Simulation summary

crystal	system	functional	remark	result
amorphous ZrO₂/amorphous Al₂O₃ heterostructure	Zr atom (bonded to 6 O at 1.94 to 2.49 Å; 2.6 Å from the defect's centre; 0.5 Å into the amorphous ZrO2 from the interface) at an O vacancy (charge +2; 2.0 Å into the amorphous Al2O3 from the interface) in a stack	r2SCAN ΔSCF on HSE06 geometries	atoms' shifts narrowly missed their lab check; one small model of the interface; includes a wider rearrangement of the stack	core-level Zr 3d binding-energy shift (relative to the same atom without the defect) 0.41 eV
amorphous SiO₂ with an orthorhombic Hf₀.₅Zr₀.₅O₂(100) overlayer	Zr atom (bonded to 1 H at 2.03 Å and 6 O at 2.07 to 2.50 Å; bonded to the added H; 1.4 Å into the orthorhombic Hf0.5Zr0.5O2 from the interface) at an O vacancy with added 2 H (charge +2; 0.7 Å into the amorphous SiO2 from the interface) in a stack	PBEsol ΔSCF on HSE06 geometries	atoms' shifts narrowly missed their lab check; one small model of the interface; the alloy is an ordered stand-in; includes a wider rearrangement of the stack	core-level Zr 3d binding-energy shift (relative to the mean line inside the orthorhombic Hf0.5Zr0.5O2 without the defect) 0.68 eV; initial-state part of the Zr 3d shift (relative to the mean line inside the orthorhombic Hf0.5Zr0.5O2 without the defect) 0.71 eV; final-state (screening) part of the Zr 3d shift (relative to the mean line inside the orthorhombic Hf0.5Zr0.5O2 without the defect) -0.03 eV
C-type scandium oxide	fluorine–zirconium complex (F_O–Zr_Sc), charge 0, on the Sc site with 6 O at 2.08 to 2.16 Å, atom: Zr with 5 O at 2.05 to 2.24 Å and 1 F at 2.64 Å, part of the defect	PBEsol ΔSCF on r2SCAN geometries	such values missed their lab check, which had only other elements	core-level Zr 3d binding-energy shift (relative to Zr on Sc's site at charge +1) -1.55 eV